Calculated properties

With PBE0-D3(BJ)/SMD//B3LYP-D4 with no outer waters, we obtain for the half-cell reaction [Ni(OH)2(H2O)4]⁺ + H⁺ + e⁻ → [Ni(OH)(H2O)5]⁺ in water (remark: the same calculation in ωB97M-V/SMD missed its lab check; the method's mean absolute error on like measurements is 0.38 V) an E°_red (vs. SHE) of 2.29 V. Calculations on the aqueous cleavage of the Hf-O bond of Hf(OH)3-OY(OH)2(H2O) (a cluster model of doped or mixed HfO2) by acid hydrolysis with H3O⁺ (3 further explicit waters, etchant at 1 mol/L, hydrolysis) with B3LYP-D4/C-PCM (remark: this method missed its lab check; the metal has fewer neighbors than in many solids, so may react far more easily than its film; the metal may hold too few waters; ωB97M-V's barriers on metals are below measured ones; forms with a further bridge, which can be much lower, were left out) yield a Gibbs energy change at 25 °C on going from the structure at the foot of the ωB97M-V barrier to the one at its top of 45.6 kJ/mol. Calculations on an As dangling bond (backed by two Ga and one Al) near the interface of Al2O3 on As-terminated GaAs(001) (1.0 Å into the GaAs from interface 2, the lower As-terminated (001) face of GaAs against Al2O3, total charge 0, reaction: As• + H2O → As-OH + H) with HISS (remark: one path at one site in one model; the released atom ends up bonded, not free; an end point may not be fully relaxed; the end is hardly a minimum; the path dips below its start; the reactants have a lower arrangement; the products have a lower arrangement; not checked against measurements) yield an energy difference between final and initial states, E_f − Ei of 1.09 eV. Calculations on a Ga atom (with a share of the trapped electrons; neighbours O at 1.87, 1.87 and 1.98 Å; nearest metal Ga at 2.60 Å; 1.51 Å from the defect) at an O vacancy (charge 0; the missing O was bonded to 2 Ga and 1 Zn; nearest metals Ga at 1.5 Å, Ga at 1.7 Å, Zn at 2.2 Å, Ga at 3.2 Å and Ga at 3.3 Å) in amorphous ternary oxide containing gallium and zinc in a mole ratio of 2 to 1 with HSE06 on r2SCAN geometries (remark: such values missed their lab check; a learned potential made the glass) yield a ⁷¹Ga quadrupolar coupling constant C_Q of 19.0 MHz and a ηQ of 0.77. With PBEsol on r2SCAN geometries, we obtain for an added Ru atom in a-SiCN:H (H content 21 at.%) (cell average, taking the minimum-energy configuration from each cell) (remark: not checked against measurements; the glass is a bond-switching model; the guest binds to a flaw of the glass in some cells; this method may prefer other sites) a (0/-1) thermodynamic transition level above the valence band edge of 1.95 eV. With r2SCAN+rVV10, we obtain for the reaction Hf-O + HF → Hf-F + H-O of one molecule with one Hf-O bond in amorphous Hf2Si2O5N2 (mean over 2 typical bonds) (remark: this method missed its lab check on reaction energies; a learned potential made the glass; the search is unsure in glasses with a metal; many such bonds gave no path; at some sites the attacked bond doesn't fully break) an E(product) − E(empty glass) − E(free molecule) of -0.19 eV. With RPBE//rev-vdW-DF2, we obtain for the bond-breaking step that turns adsorbed CH3CH2CH2CH3 into adsorbed CH3CH2CH2CH2 plus hydrogen adatom on Al/Ir-terminated IrAl(110) a saddle-point energy with respect to the gaseous reactant of 1.13 eV. With HSE06 + a hydrogenic model with r2SCAN's band mass, we obtain for the point defect La_Ge in rhombohedral GeTe (remark: spin-orbit coupling matters here, and is left out; less sure for a partly filled d or f shell; this method missed its lab check) a (+1/0) thermodynamic transition level above the valence band edge of 0.73 eV and a (+1/0) thermodynamic transition level below the conduction band edge of 0.00 eV. Calculations on an O atom (bonded to 1 In and 2 Ga; 3.25 Å from the defect) at an O vacancy (charge 0; the missing O was bonded to 2 In and 1 Ga; nearest metals Ga at 1.6 Å, In at 1.7 Å, In at 2.2 Å, Zn at 3.8 Å and In at 3.9 Å) in amorphous In-Ga-Zn-O (In:Ga:Zn = 2:1:1) with LAK on r2SCAN geometries (remark: such values missed their lab check; a learned potential made the glass) yield a NQCC C_Q for ¹⁷O of 4.22 MHz. With optB88-vdW//rev-vdW-DF2, we obtain for CHCCC(a) → CHC(a) + C2(a) at the Al-terminated Al3Ta(110) surface (remark: the same calculation in rev-vdW-DF2 missed its lab check) a reaction barrier measured from the adsorbed reactant of 1.70 eV. With hybrid DFT (HSE06), we obtain for a Ga dangling bond (backed by three N) near the interface of HfO2 on GaN(0001) (0.7 Å into the GaN from interface 1, the Ga face, (0001), of GaN against HfO2) (remark: one site in one model) a total spin magnetization in charge state +1 of 0.00 Bohr magnetons, a nearest-neighbour distance of the Ga atom (Ga–N), q = +1 of 1.873 Å and a q_IAO(Ga), charge state +1 of 0.96 e. Calculations on Sc–Cl bond cleavage on electron attachment to gas-phase ScCl giving Cl⁻ and neutral Sc with CCSD(T)//ωB97X-D3(BJ) (remark: not checked against measurements; a ground state's spin is unsure) yield a 0 K thermochemical threshold energy of 1.01 eV. Calculations on polar Pca2₁ Hf0.5Zr0.5O2 containing Al on 6.25% of cation sites together with compensating O-site vacancies on 1.56% of O sites (ε = -1% (biaxial), (001) film, Hf15Zr15Al2O63 SQS supercell, uniform P reversal, spacer and polar layers trading places) with DFT-LDA (remark: not checked against measurements) yield an activation barrier for ferroelectric switching of 36.3 meV per formula unit, a ΔE(reversed − initial), same dopant site occupancy of 29.4 meV per formula unit and a ½ΔP on switching, c-axis component of 47.2 μC/cm². Calculations on the reaction CH3C(CH2)O* + O* → CH3C(CH)O* + OH* on Mo(110) with rev-vdW-DF2 yield a C-H separation at the saddle point for the dissociating bond of 1.52 Å, a H-O bond length in the transition state (forming bond) of 1.19 Å, an abs(ν_imag) at the TS, rigid slab of 1254 cm⁻¹, a total net Bader charge of the adsorbed species in the TS geometry of -1.87 e and a ZPVE correction to the forward barrier height of -0.11 eV. Calculations on borosilicate glass Si-O scission by H3PO4 (aqueous, cluster model SiF3-OB(OH)2) (microsolvated by 3 extra waters, 1 mol/L etchant, associative route) with ωB97M-V/SMD//B3LYP-D4 (remark: this method missed its lab check) yield a relative Gibbs energy of the pre-reactive complex (25 °C, separated reactants as zero) of 27.8 kJ/mol, a relative Gibbs energy of intermediate 1 (adduct, 25 °C, separated reactants = 0) of 10.5 kJ/mol, a Gibbs free energy ΔG at 25 °C of the second transition state, in which the Si–O bond forms and hydrogen is transferred, referenced to infinitely separated reactants of 25.3 kJ/mol, a second-intermediate free energy referenced to the free reactants (adduct, 25 °C) of 5.6 kJ/mol, a Gibbs free energy of the third intermediate (adduct) relative to the separated reactants at 25 °C of 14.0 kJ/mol and a Gibbs free energy of the fourth intermediate (adduct) relative to the separated reactants at 25 °C of 25.5 kJ/mol. Calculations on the encounter complex of Co(CH2CHCH2)(CO)2 and NH3 en route to the oxidative-addition product CoH(CH2CHCH2)(NH2)(CO)2 in the gas phase (singlet spin state) with ωB97M-V//ωB97X-D3(BJ) (remark: not checked against measurements) yield a H_rel (298 K, separated reactants as zero) of -35.0 kJ/mol. With HSE06 on r2SCAN+rVV10 geometries, we obtain for a TiO2/HfO2 superlattice (anatase structure, (001) orientation) (m = 3 and n = 1 cation layers, stress σ = 0, C2) (remark: not checked against measurements; its symmetry isn't settled) a computed bandgap energy of 3.69 eV. Calculations on the bcc Mo(110) / Os2Al3-type Os2Al3(110) junction (written bottom/top, 13:3 surface unit cells matched, mismatch strain up to 1.9%, each crystal twisted by 2° from the previous one (close-packed rows)) with RPBE (remark: the same calculation in r2SCAN missed its lab check; an idealized interface) yield a Wad of the Mo/Os2Al3 interface with Mo below of 3.79 J m⁻². Calculations on B in place of one Ni atom 4.4 Å below the Ni-terminated δ-Ni2Si(100) surface (axes b < a < c) with rev-vdW-DF2 yield a height h of B above the top atoms of the bare surface of -4.31 Å, an off-centre displacement of the boron atom of 0.71 Å, a distance from the boron atom to its nearest nickel neighbor of 2.08 Å, a distance from the boron atom to its nearest silicon neighbor of 2.16 Å, a Bader charge on B of -0.40 e and a maximal displacement magnitude among host atoms of 0.41 Å. Calculations on an O atom (bonded to 3 In; 3.07 Å from the defect) at interstitial H (charge -1; as H on metal; nearest metals Ga at 1.5 Å, In at 3.0 Å, Ga at 3.2 Å, Ga at 3.4 Å and Ga at 3.5 Å) in amorphous InGaZnO4 of low density (4.75 g/cm³) with HSE06 on r2SCAN geometries (remark: such values missed their lab check; a learned potential made the glass; usually not the lowest form at this charge) yield a NQCC C_Q for ¹⁷O of 5.38 MHz. Calculations on the gas-phase dissociative ionization e⁻ + EtC≡CEt → CH3CHCCCH2CH3⁺ + H + 2 e⁻ (parent molecule: 3-hexyne) with PBE0-D3(BJ)//ωB97X-D3(BJ) yield a 0 K thermochemical threshold energy of 10.63 eV. Calculations on Cl at the coincidence interface of Ir(111) with Ta-terminated WC-type TaN(0001) (substituting for Ir 0.7 Å from the interface plane, one solute atom per 1.02 nm², matched at 16:13 surface cells, rotated by 13.9°, TaN strained by 2.7% and 2.7%) with DFT (r2SCAN) (remark: not checked against measurements; an idealized interface, with no sites tried inside the TaN) yield a segregation energy from substitutional solution in bulk iridium (negative when the solute is bound) of -0.94 eV. Calculations on the Si–H bond-breaking reaction of the model silicon cluster SiH(SiH3)2-H with HF2⁻ in water (microsolvated by 3 extra waters, 1 mol/L etchant, associative route) with B3LYP-D4/C-PCM (remark: this method missed its lab check) yield a Gibbs energy change at 25 °C on going from the structure at the foot of the ωB97M-V barrier to the one at its top of 94.5 kJ/mol. With LAK + Boltzmann transport with a constant relaxation time, we obtain for LuNi2Al3 [P6/mmm, no. 191] (crystal structure from r2SCAN) (remark: the same calculation in r2SCAN missed its lab check on Hall coefficients for a constant mean free path; the mean Hall coefficient's sign depends on the scattering that is assumed) an ordinary Hall coefficient R0 at 295 K in a weak field parallel to a (negative for electron-like carriers) of 3.61 ×10⁻¹⁰ m³/C, an ordinary weak-field Hall coefficient at 295 K with the field along the c axis (negative for electron-like carriers) of -5.34 ×10⁻¹⁰ m³/C and a directionally averaged low-field Hall coefficient R0 at T = 295 K of 0.625 ×10⁻¹⁰ m³/C.